{"formula": "Hf2Ta2WRu intermetallic", "sg": "P4/mmm", "case": "1:1 superlattice", "xc": "PBEsol", "volume per atom [Å3/atom]": 17}
{"formula": "HfPdNiZn", "sg": "F-43m", "xc": "MACE-MPA-0 (machine-learned potential)", "single-crystal elastic constant C11 [GPa]": 129.8, "single-crystal elastic constant C12 [GPa]": 143.8, "single-crystal elastic constant C44 [GPa]": 51.35, "frequency of the highest optical mode at Γ in the computed cell [1/cm]": 156.6}
{"formula": "RbAlAsH", "sg": "R3m", "xc": "PET-MAD-S 1.6+D3(BJ) (machine-learned potential)", "single-crystal elastic constant C44 [GPa]": 24.71, "frequency of the highest optical mode at Γ in the computed cell [1/cm]": 1639, "Poisson's ratio (Voigt–Reuss–Hill average)": 0.213, "longitudinal wave velocity of the polycrystalline aggregate [km s⁻¹]": 4.601, "v_t (polycrystal) [km s⁻¹]": 2.777, "Debye temperature Θ_D from the average sound velocity [K]": 322.8}
{"formula": "TaSeS", "sg": "P3m1", "case": "3:3 superlattice", "xc": "SCAN+rVV10", "volume per atom [Å3/atom]": 21}
{"formula": "FeCo2Zn intermetallic", "sg": "Fm-3m", "xc": "HSE06", "net magnetization [μB per atom]": 1.5}
{"formula": "strontium cadmium silicide Sr2CdSi", "sg": "Amm2", "xc": "r2SCAN", "spectral reflectance at 589 nm [%]": 38.01, "n at 589 nm": 2.357, "optical extinction coefficient at a wavelength of 589 nm": 1.985, "n at 193 nm": 0.971, "optical extinction coefficient at a wavelength of 193 nm": 1.480}
{"formula": "full-Heusler TiCo2Si", "xc": "PBEsol", "volume per atom [Å3/atom]": 11}
{"formula": "chalcopyrite CuInSe2", "observed": "formation enthalpy -200 kJ/mol", "xc": "PBEsol", "E_form [eV per atom]": -0.4}